Calculations on AlAgTe₂ (I-42d, no. 122) with r2SCAN50 yield a computed width of the largest electronic gap close to EF of 4.748 eV and a computed occupied-unoccupied gap of 4.748 eV. Measurements on it find a band gap of 2.27 eV (chalcopyrite, 300 K).

Calculations on a vanadium-for-rhodium substitution in L12 Rh₃Ta (Pm-3m, no. 221) (1/24 substitution) with HSE06 yield a near-Fermi-level density of states (DOS, window half-width ≈ 0.4 eV) of 0.365 states/eV per atom, a spin polarisation near the Fermi level of 3.53 %, a total spin magnetic moment of the cell of 0.901 Bohr magnetons and a maximum spin magnetic moment on a single atom of 1.494 Bohr magnetons.

Calculations on Pd₃Tl₂Se₄ (Fmmm, no. 69) with PBEsol yield a lowest zone-center optical phonon frequency (negative if imaginary) of 11.65 cm⁻¹.

With PBEsol, we obtain for a neutral V vacancy (site 2 of 2) in V2WTa2C5 (R3m) (40-atom cell) (remark: doubtful: the cells may differ in a second way, such as a distortion that only some of them made, so their differences needn't come from the stated change) a near-Fermi-level density of states (DOS, window half-width ≈ 0.4 eV) of 0.397 states/eV per atom.